Calculated properties

crystal & case & method & remark & Bader charge of Ru (ground state) [e] & Bader charge of Ru (with the core hole, counting its charge) [e] \\
\hline
Ru(0001) fully covered with fcc-site H & surface Ru atom (bonded to 3 H and 9 Ru, and to Si of the adsorbate; 0.1 Å above the adsorbate-free surface's top heavy atom) beside intact adsorbed SiH2(NEt2)2, surface coverage 0.63 nm⁻² & r2SCAN on r2SCAN+rVV10 geometries & at best metastable, as a reacted form is lower & 0.20 & -0.10 \\